Calculated properties

Task: estimate the r2SCAN meta-GGA result for Ti4Ta2C4As3 (space group P-6m2).
Answer: ρ 7.43 g/cm^3, E_hull (compound itself excluded from the hull) 57 meV/atom, cohesive energy of the solid 6.50 eV atom⁻¹ and N(E_F) 0.33 per eV per atom